DFT results

Q: What does r2SCAN meta-GGA give for LiCo2IO6 in R3 (-0.75% biaxial strain in the (10-10) plane)?
A: The volume is 9.7 Å³/atom.